Task: estimate the a learned potential result for Mg4VO5 (space group R-3m) (pair: Mg V).
Answer: cost of the cheapest exchange of two atoms by a learned potential, in cells that it relaxed and DFT didn't 0.03 eV and height of the lowest other order in the smallest cells, or in any if it lies clearly below the crystal, by a learned potential, in cells that it relaxed and DFT didn't 3 meV per atom

Q: What does a learned potential give for ZnFe$_4$Mn$_3$Ta$_3$Hf (space group P3m1) (pair: Fe Mn)?
A: The cost of the cheapest exchange of two atoms by a learned potential, in cells that it relaxed and DFT didn't is 0.02 eV and the height of the lowest other order in the smallest cells, or in any if it lies clearly below the crystal, by a learned potential, in cells that it relaxed and DFT didn't is 1 meV per atom.

Task: estimate the a learned potential result for Ga$_3$Ni$_6$CoLi$_2$ (space group I4/mmm) (pair: Co Ni).
Answer: cost of the cheapest exchange of two atoms by a learned potential, in cells that it relaxed and DFT didn't -0.11 eV and height of the lowest other order in the smallest cells, or in any if it lies clearly below the crystal, by a learned potential, in cells that it relaxed and DFT didn't -5 meV per atom